bare Ru(0001) vs. amorphous Si₃N₄, NH₂ and NH densities 4.3 and 4.3 nm⁻², initial uptake of bis(ethylcyclopentadienyl)ruthenium after the inhibitor hexamethyldisilazane (100 Pa; a layer with a one-molecule gap in each cell wherever it stays), precursor at 10 Pa by transition-state theory on rev-vdW-DF2//r²SCAN+rVV10 (no better than guessing on published processes) (remark: this method missed its lab check on sticking probabilities; first steps on ideal surfaces, not a film's selectivity; one patch of a glass that a learned potential made; the slab has a lower form; this approach missed its lab check on selectivity; uptake on Ru(0001) may be too high; uptake on Si3N4 is rough) → log10 of the uptake rate ratio of Ru(0001) to Si₃N₄ at 150 °C 24.3, log10 of the uptake rate ratio of Ru(0001) to Si₃N₄ at 250 °C 20.7, log10 of the uptake rate ratio of Ru(0001) to Si₃N₄ at 350 °C 18.2